{"formula": "(10-10)-oriented silver subfluoride surface", "sg": "P-3m1, #164", "case": "5.0 Å thick layer", "xc": "MS2", "work function [eV]": 5.8}